Simulation summary

Crystal	Space group	System	Functional	Remark	Result
NiSn2	Pnma	(010) surface, 6.0 Å film	TM	doubtful	DOS within ~0.2 eV of EF 0.679 states/eV per atom
tetragonal CoZrSi(1 0 0)	P4/nmm	thickness t = 9.3 Å	DFT-HSE06	-	DOS within ~0.2 eV of EF 0.394 states/eV per atom
rhombohedral Ir3Ta(0001)	R-3m	thickness t = 11.1 Å	DFT-PBEsol	-	DOS within ~0.2 eV of EF 0.697 states/eV per atom
cubic LaN2(1 1 0)	Fm-3m	thickness t = 4.1 Å	DFT-HSE06	-	DOS within ~0.2 eV of EF 0.475 states/eV per atom
In2Hf5	-	(100)-cut slab, thickness ≈ 13 Å, indexed as {211} in the underlying cubic cell, Nb substituted for the outermost Hf	HSEsol+SOC	-	DOS within ~0.2 eV of EF 0.588 states/eV per atom
tetragonal Ti2HfGe2(1 0 0)	P4/mbm	thickness t = 10.4 Å	DFT-PBEsol	-	DOS within ~0.2 eV of EF 0.989 states/eV per atom
Mg4GaSn	P4/mmm	(101) surface, 15.2 Å film	HISS	doubtful	DOS within ~0.2 eV of EF 0.301 states/eV per atom
cubic MoLuRa2O6(1 1 0)	Fm-3m	thickness t = 8.9 Å	DFT-HSE06	-	DOS within ~0.2 eV of EF 0.357 states/eV per atom
triclinic Cu5Ag4	P-1	-	EV93	-	DOS within ~0.2 eV of EF 0.281 states/eV per atom
orthorhombic Ti5C4O(0 0 1)	Immm	thickness t = 15.2 Å	r2SCAN+rVV10	-	DOS within ~0.2 eV of EF 0.258 states/eV per atom
PdNi5	P-3m1	(10-10) surface, 8.8 Å film	MVS	-	DOS within ~0.2 eV of EF 1.622 states/eV per atom; spin polarization ratio near the Fermi energy -82.52 %; maximum site-projected spin moment 0.879 Bohr magnetons
tetragonal Ni2PdPt2Fe5(1 1 0)	P4/mmm	thickness t = 3.7 Å	DFT-r2SCAN	-	DOS within ~0.2 eV of EF 0.764 states/eV per atom; spin polarization ratio near the Fermi energy -65.57 %; maximum site-projected spin moment 3.351 Bohr magnetons
tetragonal Sn2AgPdLa(1 0 0)	P4/nmm	thickness t = 6.8 Å	HISS	-	DOS within ~0.2 eV of EF 0.562 states/eV per atom
CuAgScY	-	(110)-cut slab, about 10 Å thick, with lanthanum in place of the outermost yttrium	DFT-PBEsol	-	DOS within ~0.2 eV of EF 0.938 states/eV per atom
rhombohedral Ag6Pt7(10-11)	R-3m	thickness t = 9.0 Å	r2SCAN+SOC	-	DOS within ~0.2 eV of EF 0.555 states/eV per atom
hexagonal SnZnBa	P63/mmc	-	DFT-PBEsol	-	DOS within ~0.2 eV of EF 0.277 states/eV per atom